DFT results

Formula	Space group	System	Theory	Remark	Result
reaction CoCp2* → Co(Cp)* + (Cp)* on Co/Si-terminated CoSi(100)	-	-	r2SCAN+rVV10//rev-vdW-DF2	this method puts whole depositions too far uphill; the energy of spin polarization is rev-vdW-DF2's; may be off by tenths of an eV, from the treatment of spin; the slab's lower magnetic state isn't used	reaction energy (each species adsorbed separately) -2.03 eV
NiSe₇Ta₂	C2/m, #12	structure optimized with r2SCAN, axes chosen so that c > a > b	r2SCAN + Boltzmann transport with a constant relaxation time	this method missed its lab check on Hall coefficients for a constant mean free path; without dispersion, so weakly bound layers or chains may lie too far apart; so anisotropic that a polycrystal's value can lie far from the mean	ordinary weak-field Hall coefficient at 295 K (negative if electron-like) (averaged over directions) 44.9 ×10⁻¹⁰ m³/C
pristine MgO(100)	-	ordered monolayer of the phosphonic acid C12H27O3P (R-PO(OH)2 → RPO3H* + H*, R = dodecyl, H* on a surface anion), 2-molecule cell, 3.25 molecules/nm²	rev-vdW-DF2	this kind of calculation missed its lab check; such tilts were far too large	mean tilt of the tails from the surface normal 54.5 degrees
amorphous Ti₄₂Si₈N₅₀ with one Ti atom replaced by Ru	-	averaged over sites	DFT (r2SCAN)	not checked against measurements; a learned potential made the glass; some hops don't start from their lowest state; some hops differ from the host atom's; sites were chosen for an easy hop of the host's atom	binding energy to a neighbouring Ti vacancy (positive if they attract) 0.05 eV
bare (111)-oriented copper surface	-	C atom (in a molecule with no bond to the surface; bonded to H, N and C; one of 2 alike) of intact adsorbed pyrrole, surface concentration Γ = 1.14 nm⁻²	PBEsol ΔSCF on r2SCAN+rVV10 geometries	not checked against measurements; a charge-transfer final state, so the main line may lie higher	core-level C 1s binding-energy shift (relative to C bonded to H, N and C in gaseous pyrrole, after adding the adsorbate-free surface's work function) -0.60 eV
Se vacancy with added F near the interface of h-BN on monolayer WSe2	-	1.6 Å from interface 1 in monolayer WSe₂	HISS	one site in one model; includes a wider rearrangement of the stack; not checked against measurements	passivation reaction energy (negative if exothermic) exchanging atoms with F2 molecules (Fermi level at mid-gap of monolayer WSe2) -3.51 eV; passivation reaction energy (negative if exothermic) from HF, releasing 1/2 H2 (Fermi level at mid-gap of monolayer WSe2) -0.47 eV
Cu(CH3C(O)CHC(CH2)O)(P(CH3)3) adsorbed on Al/Cu-terminated η2-CuAl(001) (axes b < c < a)	-	-	RPBE//rev-vdW-DF2	the same calculation in rev-vdW-DF2 missed its lab check; a bond is so stretched that an adsorbate may be little more than its pieces	formation energy (against Cu(s), CH4(g), H2O(g), PH3(g) and H2(g)) 6.42 eV
grain boundary diffusion of Ti in bcc W along the Σ5(310)[001] symmetric tilt boundary	-	-	DFT (r2SCAN)	this method missed its lab check	activation energy including any defect formation (along [001]) 3.91 eV; activation energy including any defect formation (along [1-30]) 3.91 eV; activation energy in the easiest direction minus the bulk's -1.67 eV; activation energy in the easiest direction minus the bulk's, plus the segregation energy -1.58 eV
RhF adsorbed on Rh(111) precovered with 11.9 Zn per nm²	-	1.01 nm² cell	RPBE//rev-vdW-DF2	the same calculation in rev-vdW-DF2 missed its lab check on clean surfaces	formation energy (against Rh(s), HF(g) and H2(g)) -0.24 eV; change in adsorption energy from the clean surface (positive if weaker) -1.25 eV
pristine GaAs(110)	-	etch step *Ga + *AsH2 + HBr(g) → *Ga-Br + AsH3(g) (HBr turning AsH2 into AsH3; once the site has reacted with 2 HBr), 1.35 nm² supercell	r2SCAN+rVV10	-	change in the cell's outward dipole (at the transition state, from the surface before the step) 0.04 e Å; change in the cell's outward dipole (after the step, with any gaseous product gone, from the surface before the step) -0.26 e Å
HiPr-amd adsorbed on Al-terminated Ni2Al3(10-11)	-	HiPr-amd: N,N'-diisopropylacetamidine	rev-vdW-DF2	-	zero-point energy change on adsorption 0.03 eV; net Bader charge on the adsorbate -1.69 e; work function change on adsorption (one adsorbate per 1.93 nm²) -0.62 eV; highest harmonic wavenumber of the adsorbate 3283 cm-1
a-InGaZnO (In:Ga:Zn = 5:1:3)	-	In atom (bonded to 5 O; 2.36 Å from the defect) at an O vacancy (charge +2; the missing O was bonded to 2 In and 2 Zn; nearest metals Zn at 1.8 Å, Zn at 2.0 Å, In at 2.4 Å, In at 2.4 Å and Ga at 3.1 Å)	DFT (r2SCAN)	such values missed their lab check, which had only other elements; a learned potential made the glass; includes a lasting rearrangement of the glass	quadrupole coupling C_Q of ¹¹⁵In 263 MHz; field-gradient asymmetry η 0.20
pristine GaN(10-10)	-	ordered monolayer of the carboxylic acid C12H24O2 (R-COOH → RCOO* + H*, R = undecyl, H* on a surface anion), 2-molecule cell, 4.06 molecules/nm²	optB88-vdW on rev-vdW-DF2 geometries	not checked against measurements	reaction energy per molecule (from the uncoated surface and the gas, negative if favourable) -4.38 eV
CH₃OH* → CH₃* + OH* elementary step on molybdenum (321) with 1.8 acac ligands per square nanometre	-	1.67 nm² cell, acac: acetylacetonate	optB88-vdW//rev-vdW-DF2	the same calculation in rev-vdW-DF2 missed its lab check on clean surfaces' barriers; the layer has a lower arrangement that the search missed; the program warned about an electronic state	activation barrier from the adsorbed reactant 0.78 eV; reverse activation barrier from the separately adsorbed products 3.00 eV
bixbyite indium(III) oxide	Ia-3, #206	Zn_In-Fᵢ pair, ground-state structure at each charge state q	DD-r2SCAN	not checked against measurements	relaxation volume (charge -1, Fermi level at the valence band top) 3.8 Å³; relaxation volume (charge -1, Fermi level at the conduction band bottom) -1.8 Å³
baddeleyite (zirconium dioxide)	-	point defect Pt_Zr, charge +1, spin 1/2, about C1 symmetry, nucleus: Zr with 7 O at 2.03 to 2.38 Å, 2.38 Å from the atom with the most spin	hybrid DFT (HSE06)	hardly checked against measurements for such a metal; the isotropic part is numerically unsure by about 3 MHz; the isotropic part lacks core polarization	principal ⁹¹Zr hyperfine value (smallest in size) 5.17 MHz; principal ⁹¹Zr hyperfine value (middle in size) 5.57 MHz; principal ⁹¹Zr hyperfine value (largest in size) 6.39 MHz
gallium zinc oxide (amorphous, 1 Ga per 2 Zn)	-	Ga atom (bonded to 4 O at 1.80 to 1.88 Å) (the lower in coupling of 2 such), quenched sample no. 3, free of defects	DFT (r2SCAN)	such values missed their lab check; a learned potential made the glass	quadrupole coupling C_Q of ⁷¹Ga -12.6 MHz; field-gradient asymmetry η 0.63
(100) facet of LiF	-	ligand transfer F* + B(NMe2)3 → NMe2* + BF(NMe2)2, which hands NMe2 to a top Li atom (originally bonded to 5 F), surface unit cell of 1.18 nm²	ωB97M-V//r2SCAN+rVV10	not checked against measurements; a surface atom is also pulled from its site; the product has a lower form	reaction energy (from the separated reactants to the separated products) 3.19 eV; desorption energy of the gaseous product 0.90 eV
Ga₂O₃ with an amorphous structure	-	O atom (neighbours Ga at 1.89 Å (which has 4 O), Ga at 1.97 Å (4 O), Ga at 2.02 Å (4 O); 2.01 Å from the defect) at an O vacancy (charge +1; the missing O was bonded to 3 Ga; nearest metals Ga at 1.9 Å, Ga at 2.2 Å, Ga at 3.1 Å, Ga at 3.1 Å and Ga at 3.2 Å)	LAK on r2SCAN geometries	a learned potential made the glass; this form is never the stable one in HSE06	net s spin on the atom (in its PAW sphere) 0.012 electrons; net p spin on the atom (in its PAW sphere) 0.077 electrons
amorphous In-Zn oxide (In:Zn = 1:5)	-	O atom (bonded to 3 In and 1 Zn; 3.78 Å from the defect) at interstitial H (charge +1; as a hydroxyl; nearest metals Zn at 2.4 Å, Zn at 2.5 Å, Zn at 2.5 Å, Zn at 2.6 Å and Zn at 2.6 Å)	HSE06 on r2SCAN geometries	such values missed their lab check; a learned potential made the glass; includes a lasting rearrangement of the glass; the sign means little, as η is near 1	quadrupole coupling C_Q of ¹⁷O -2.75 MHz
4H-SiC(000-1) with one H per top C atom, after an uptake of 6.1 H nm⁻²	-	removal of one surface atom as CH4(g), surface unit cell of 0.98 nm²	rev-vdW-DF2//r2SCAN+rVV10	not checked against measurements; a rebuilt layer, which a real surface needn't reach; an upper bound; on the hexagonally stacked one of this polytype's two terraces	removal energy (at the easiest site found, with any ligands taken from the surface) 3.34 eV
Mo₃Si (trimolybdenum silicide)	Pm-3n, #223	interstitial In (Inᵢ) diffusion	DFT (r2SCAN)	-	Bader charge of In (in the lowest state) -0.10 e; magnetic moment of In (in the lowest state) 0 μB; relaxation volume (in the lowest state) 28.3 Å³; shortest In-Mo distance (in the lowest state) 2.67 Å; shortest In-Si distance (in the lowest state) 3.24 Å
HfSiO₄ (hafnium silicate)	I4₁/amd, #141	Si_Hf-Y_Hf pair, charge 0, spin 1/2, about Cs symmetry, nucleus: Hf with 8 O at 2.08 to 2.29 Å, 4.13 Å from the atom with the most spin	DD-PBE0 on HSE06 geometries	a lower, rearranged state exists; the isotropic part lacks core polarization	isotropic ¹⁷⁷Hf hyperfine coupling a -1.51 MHz; axial ¹⁷⁷Hf hyperfine coupling b (A∥ = a + 2b) 0.14 MHz
(001)-oriented SrZrO₃/BaZrO₃ perovskite superlattice	-	period of 1 + 1 cation planes, relaxed to zero stress	DFT-LDA	not checked against measurements	energy relative to 0.5 perovskite SrZrO3 + 0.5 perovskite BaZrO3 52.3 meV per formula unit
w-aluminum nitride	-	Hf_Al-Zr_Al pair, charge 0, spin 1, about Cs symmetry, nucleus: Zr with 5 N at 2.09 to 2.79 Å, part of the defect and with the most spin	hybrid DFT (HSE06)	hardly checked against measurements for such a metal; the ground state is unsure; much of the isotropic part may be the PAW potential's error; the isotropic part is numerically unsure by about 3 MHz; the orbital term is left out, and may be large; the isotropic part lacks core polarization	principal ⁹¹Zr hyperfine value (smallest in size) -5.20 MHz; principal ⁹¹Zr hyperfine value (middle in size) 18.1 MHz; principal ⁹¹Zr hyperfine value (largest in size) 18.9 MHz
HfZrO4	Pc	C on O's site next to Sc on Hf's site, polar orthorhombic phase, Hf and Zr in alternate (001) planes, charge 0, spin 1/2, on the O site with 2 Hf and 1 Zr at a mean 2.11 Å, about C1 symmetry, nucleus: O with 2 Hf at 2.10 to 2.22 Å and 2 Zr at 2.12 to 2.34 Å, 4.64 Å from the atom with the most spin	DD-PBE0 on HSE06 geometries	this charge is never the stable one	isotropic ¹⁷O hyperfine coupling a -6.30 MHz; axial ¹⁷O hyperfine coupling b (A∥ = a + 2b) -1.40 MHz; quadrupole coupling eQVzz/h of ¹⁷O -1.31 MHz; net spin on the atom (in its Voronoi cell) 0.009 electrons
Si vacancy near the interface of a SiO₂ layer on 4H-SiC(1-100)	-	1.0 Å deep in the 4H-SiC at interface 1, bonded to 3 C atoms and 1 O atoms	hybrid DFT (HSE06)	one site in one model; the defect moves or rebonds away from this site	net spin moment (charge state 0) 0.00 μB; shortest distance across the vacancy, C-C (charge state 0) 1.48 Å
Te-substituted diamond (Fd-3m, Te/(Te+C) = 1.56%, Te content 2.8×10²¹ cm⁻³)	-	neutral impurities periodically arranged on sites of 3m symmetry, undoped crystal's r2SCAN cell dimensions, no spin-orbit interaction	DFT (r2SCAN)	not checked against measurements; another form is close in energy, and other methods may prefer it; one dopant per cell can't show mixed charge states	number of free carriers per dopant in the host's bands 0.00
slab of GaN with SiO₂-covered polar faces	-	Ga atom (bonded to 2 O at 1.81 to 1.85 Å, 1 N at 2.20 Å and 1 Si at 2.48 Å; 1.3 Å from the defect's centre; 1.4 Å into the amorphous SiO2 from the interface at the N face (000-1) of GaN) at an O vacancy (charge 0; 1.7 Å into the amorphous SiO2 from the interface at the N face (000-1) of GaN) in a stack	r2SCAN ΔSCF on HSE06 geometries	atoms' shifts narrowly missed their lab check; one small model of the interface; includes this model's interface dipole	core-level Ga 2p binding-energy shift (relative to the mean line inside the GaN without the defect) -0.23 eV
wurtzite AlN with Mg on 8.33% of the cation sites and Sn on 8.33% of the cation sites	-	stress-free, one quasi-random Al40Mg4Sn4N48 cell	r2SCAN+rVV10	the same calculation in HSE06 missed its lab check	computed band gap (counting any defect levels) 2.88 eV
fluorinated monoclinic HfO2(-111), with 18.3 F per nm²	-	ligand transfer F* + HBr → Br* + HF, which hands Br to a top Hf atom (originally bonded to 5 F and 3 O), 1.31 nm² cell	r2SCAN+rVV10	the saddle covers only part of the step; the starting site has a lower form; the surface is metastable, as it has a lower form	Br-Hf distance at the transition state (a bond that the reaction forms) 2.48 Å; H-F distance at the transition state (a bond that the reaction forms) 0.94 Å; H-Br distance at the transition state (a bond that the reaction breaks) 2.54 Å; lower bound on the transition state's imaginary frequency 358 cm-1
sodium- and yttrium-codoped wurtzite ZnO, with 4.17% and 4.17% of cation sites occupied, respectively	-	cell relaxed to zero stress, single Zn₄₄Na₂Y₂O₄₈ SQS, lowest-energy polarization inversion path found with no imposed uniformity, 48 f.u.	r2SCAN+rVV10	not checked against measurements	switching barrier 59.0 meV per formula unit